Calculated properties

CaIr2Al3 (P4/mmm); DFT-PBEsol; bulk modulus K 126 GPa
AlCo₂Si₂ (P3̄m1); MS-PBEl; volume 12.1 Å³/atom